Computed values

formula; case; functional; remark; Hf 4f7/2 core-level shift relative to Hf bonded to 3 N and 5 C in gas-phase HfCp(NMe2)3 [eV]
hydroxylated monoclinic HfO2(001), with 7.6 bridging OH per nm²; "Hf atom (in C11H24HfN3; bonded to 3 N and 5 C, and to O of the surface) of reacted HfCp(NMe2)3 (turned into C11H24HfN3 (with H from the slab, on Hf and O)), coverage 0.95 per nm²"; PBEsol ΔSCF on r²SCAN+rVV10 geometries; "not checked against measurements; other products may be lower; less sure for a transition metal in a compound"; 1.25